Calculated properties

## Ga2 S1 Te2 (C2/m), shear strain of +3.6% between the [001] and [010] directions
MACE-MPA-0+D3(BJ) (machine-learned potential) results
elastic strain energy: 1.049 meV per atom
shearing stress (τ): 0.306 GPa

## Fe1 Ga1 O4 (I41md), +1.6% biaxial (001) strain at constant perpendicular cell length
r2SCAN results
remark: doubtful
elastic strain energy: 6.592 meV per atom

## Hg1 Pb5 S6 (C2/m), +1.6% biaxial (001) strain at constant perpendicular cell length
PET-MAD-S 1.6 (machine-learned potential) results
elastic strain energy: 4.736 meV per atom
average in-plane stress (tensile positive): 1.754 GPa

## tialite (Al2TiO5), biaxially strained by -2.4% in the (001) plane
SevenNet-0 (machine-learned potential) results
elastic strain energy: 13.86 meV per atom
average in-plane stress (tensile positive): -8.957 GPa

## ordered Ga0.5Al0.375In0.125As0.75Sb0.25 (Cm), +1.2% axial strain in the [100] direction
PBEsol results
elastic strain energy: 1.007 meV per atom
σ_uniaxial (tensile > 0): 1.119 GPa

## ordered Ga0.25Al0.75P (Pmm2), biaxially strained by +0.75% in the (100) plane
GFN1-xTB (tight binding) results
elastic strain energy: 0.910 meV per atom
average in-plane stress (tensile positive): 0.943 GPa

## Ag3 Ni5 (Fmmm), -2.4% axial strain in the [100] direction
PET-OMat-S (machine-learned potential) results
elastic strain energy: 3.996 meV per atom
σ_uniaxial (tensile > 0): -4.237 GPa

## Ir1 Si1 (P21/c), biaxially strained by -1.2% in the (001) plane
HSE06 results
elastic strain energy: 5.117 meV per atom
average in-plane stress (tensile positive): -5.085 GPa